DFT results

[DFT-r2SCAN] tetragonal RbZnAl2P3 in P42/mmc: density = 3.16 g/cm³, energy above competing phases = 39 meV/atom, cohesive energy = 3.42 eV/atom
[DFT-r2SCAN] rhombohedral InSnTe in R-3m: energy of formation = -0.3 eV per atom
[DFT-r2SCAN] tetragonal K2PtIn in I-42m: energy of formation = -0.2 eV per atom
[DFT-r2SCAN] Hf2Si2AsSe in P4/nmm, no spin: bulk modulus = 117 GPa
[DFT-r2SCAN] hexagonal Ti5Ir3C in P63/mcm: net moment = 0.0 μB per atom
[DFT-r2SCAN] hexagonal WB3P5 in P63mc: volume = 13 Å³ per atom
[DFT-r2SCAN] orthorhombic KCaCl3 in Pnma: density = 2.16 g/cm³, energy above competing phases = -14 meV/atom, cohesive energy = 3.94 eV/atom [measured: density 2.16 g/cm³ (chlorocalcite (orthorhombic))]
[DFT-r2SCAN] trigonal MnScZrF9 in P3m1, species: H2O: energy given off on taking up H2O = 0.70 eV per molecule, mass that the first step takes up as H2O = 14.9 %
[DFT-PBE] tetragonal TiTa2O6 in P42/mnm: theoretical band gap = 0.0 eV
[the RPA on formation and cohesion (on PBEsol's orbitals)] tetragonal ScZnGa2 in P4/mmm: formation energy by the RPA = -0.50 eV per atom, cohesive energy by the RPA = 3.00 eV per atom
[DFT-r2SCAN] tetragonal Tl5Se2Br in I4/mcm: volume = 31 Å³ per atom
[r²SCAN+rVV10] RbNi2P2 in C2/m: density = 4.50 g/cm³, energy above competing phases = -49 meV/atom, cohesive energy = 4.14 eV/atom, states at Fermi level = 0.27 per eV per atom